With DFT (r2SCAN), we obtain for the (321) SrRh2P4 surface (space group I4/mmm) a surface energy of 0.8 J/m². Calculations on ScSeS (space group P21/c) with DFT (r2SCAN) yield a bulk modulus of 81 GPa. Calculations on Na2ZrSe3 (space group C2/m) with hybrid DFT (HSE06) yield a formation energy of -1.5 eV per atom. With r²SCAN+rVV10, we obtain for BiMg3Al5Te9 (space group Pm) a bulk modulus of 30 GPa. With DFT (r2SCAN), we obtain for Sc6Hf2N7 (space group P3m1) a density of 6.55 g/cm³, an energy above competing phases of 44 meV/atom, a cohesive energy of 6.70 eV/atom and a states at Fermi level of 0.21 per eV per atom. Calculations on K2Sc6Te9 (space group P63/mcm) with r²SCAN+rVV10 yield a formation energy of -1.4 eV per atom. Calculations on MgBeF4 (space group Cmcm) with DFT (PBEsol) yield a formation energy of -3.4 eV per atom. With DFT (r2SCAN), we obtain for SnTa2O6 (space group P-1) a magnetic moment of 0.0 μB per atom.